Simulation summary

When YbKO<sub>2</sub> (space group No. 122) is calculated with DFT-PBEsol, the f-electron excitation energy to the unoccupied bands in the Hubbard-I approximation is 7.3 eV. We ran DFT-PBEsol on Co<sub>2</sub>Y<sub>2</sub>La (space group No. 12) and found that its magnetic moment is 0.00 μB per atom. When AgRb<sub>3</sub>O (space group No. 221) is calculated with DFT-HSE06, the computed smallest direct band-gap energy E<sub>g</sub>,dir is 1.08 eV and the mass density is 3.55 g/cm^3. When Cr<sub>3</sub>Fe<sub>2</sub>O<sub>12</sub> (space group No. 60) (element: Li) is calculated with r2SCAN+U, the avg. E<sub>bind</sub> of interstitial Li is 3.36 eV atom⁻¹, the average Li insertion potential vs. Li metal is 3.36 V, the relative volume change on filling with lithium is -1.8 %, the incorporated Li content x (atoms/f.u.) is 0.25 and the energy of the Li-filled structure relative to competing phases is 9 meV per atom. When TaSr<sub>2</sub>TlO<sub>6</sub> (space group No. 87) is calculated with r2SCANh, the magnetic moment is 0.00 μB per atom. We ran r2SCAN+U on CoO<sub>2</sub>H (space group No. 58) (no spin) and found that its bulk modulus B<sub>0</sub> is 260 GPa. When AlPb<sub>2</sub>F<sub>4</sub> (space group No. 139) is calculated with DFT-r2SCAN, the cell volume per atom is 16.7 A^3/atom. When CrB3O6 (space group Ibam) is calculated with DFT-PBE, the formation energy is -2.26 eV atom⁻¹. When Hf<sub>2</sub>KO<sub>3</sub>N (space group No. 63) is calculated with DFT-PBE, the cell volume per atom is 13.6 A^3/atom. When Mn<sub>2</sub>O<sub>6</sub>Te (space group No. 157) is calculated with DFT-PBE, the magnetic moment is 0.00 μB per atom. We ran r2SCAN+U on Ga<sub>3</sub>Fe<sub>8</sub>CoO<sub>16</sub> (space group No. 1) and found that its magnetic moment is 0.00 μB per atom. We ran PBE0 on zircon-type ZrSiO<sub>4</sub> and found that its magnetic moment is 0.00 μB per atom. When Ra3Ni3O8 (space group P-3m1) is calculated with r2SCAN+U, the formation energy is -1.67 eV atom⁻¹. We ran r2SCAN+rVV10 on TlCs<sub>2</sub>Cl<sub>3</sub> (space group No. 164) and found that its formation energy is -1.95 eV atom⁻¹. When Rb2TiI6 (space group Fm-3m) is calculated with Slack's formula on r2SCAN+rVV10's elastic constants, the Slack-model lattice thermal conductivity κ<sub>L</sub> at 300 K is 0.5 W/mK. When La<sub>2</sub>CN<sub>3</sub>Cl (space group No. 65) is calculated with DFT-PBE, the computed band gap is 1.86 eV. We ran DFT-PBE on NaReO4 (space group I41/a) and found that its formation energy is -1.86 eV atom⁻¹. Measurements on it find a formation enthalpy of -249.4 kcal/mol (298 K). We ran r2SCAN+U+rVV10 on NiMn12Cl21F5 (space group P1) and found that its largest atomic magnetic moment is 4.48 μ_B, its magnetization is 0.81 T and its E(lowest non-FM order) − E(FM) is -10 meV per magnetic atom. We ran DFT-HSE06 on Na<sub>2</sub>SiO<sub>3</sub> (space group No. 36) and found that its computed band gap is 5.75 eV. We ran r2SCAN+rVV10 on Nb<sub>3</sub>S<sub>4</sub> (space group No. 176) and found that its cell volume per atom is 19.3 A^3/atom. When Be<sub>2</sub>LiNaAs<sub>2</sub> (space group No. 164) is calculated with r2SCAN+rVV10, the cell volume per atom is 16.9 A^3/atom. We ran r2SCAN+D4 on Cl2·2H2O (space group P21/c) and found that its cell volume per atom is 12.4 A^3/atom. When Fe5O4(PO4)2 (space group P-1) is calculated with r2SCAN+U, the largest atomic magnetic moment is 3.95 μ_B, the magnetization is 0.00 T and the E(lowest non-FM order) − E(FM) is -53 meV per magnetic atom. We ran DFT-HSE06 on Li2SrGeO4 (space group Ama2) and found that its computed smallest direct band-gap energy E<sub>g</sub>,dir is 5.73 eV, its mass density is 4.11 g/cm^3 and its decomposition energy (negative if stable) is 21 meV per atom.